DFT results

r²SCAN+D3(BJ) run on RuPtO4 (space group I4_1md, no. 109) finished: electronic DOS in a window of about ±0.4 eV centered on the Fermi energy = 0.424 states/eV per atom